DFT results

LuH2O2Cl (P21/m), (010) surface, 6.9 Å film by HSE12 → valence band maximum below the vacuum level 8.50 eV